Calculated properties

At the RPBE on r2SCAN geometries level, one impact of a neutral 35 eV Ar atom on bare silicon (100) with p(2×2) dimer buckling (normal incidence, aimed 0.1 Å from the topmost Si atom, impact parameters 0.10 Å to top-layer Si and 1.82 Å to Si lying 1.4 Å below the top, slab temperature 0 K) (remark: not checked against measurements; one trajectory, not a mean) shows a reaction energy for initial slab + free projectile → relaxed slab + outgoing species at rest of 4.39 eV.